Within r²SCAN, cubic HfTa2O7 (Pa-3) is found to have a volume of 19.5 Å³/atom.

monoclinic LiTaF6 (C2/m) was studied in r²SCAN (remark: without LO-TO splitting), where its highest zone-center phonon equals 708 cm-1.

Within N12-SX, tetragonal AgIn3As2Se2 (P-4m2) is found to have a theoretical smallest direct gap of 0.474 eV and a hole mass (harmonic mean over directions) of 0.129 m_e.

rhombohedral Y2BiTe (R-3m) was studied in PBEsol, where its volume equals 29.3 Å³/atom.

rhombohedral TlPF6 (R-3m) was studied in PBEsol, where its mean electronic relative permittivity equals 2.271, its long-wavelength refractive index (mean over directions) equals 1.507, its birefringence (extraordinary less ordinary index) equals 0.039 and its lowest optical phonon at the zone centre (negative if imaginary) equals 13.35 cm⁻¹.

Within r²SCAN, cubic WIrTiAl (F-43m) (lattice fixed to that of NbIrTiAl) is found to have a lowest optical phonon at the zone centre (negative if imaginary) of 103.6 cm⁻¹.

Within r²SCAN, cubic Ir2ZnGe (Fm-3m) (remark: doubtful) is found to have a resistivity at 300 K of 16.6 μΩ cm.

Within r²SCAN, trigonal YAgS2 (P3m1) is found to have a hole mass (harmonic mean over directions) of 0.995 m_e.